| Compound | Symmetry | Method | Computed least direct gap [eV] |
|---|---|---|---|
| monoclinic K₂Sc₂B₂TeO₁₀ | No. 14 | r2SCAN meta-GGA | 4.03 |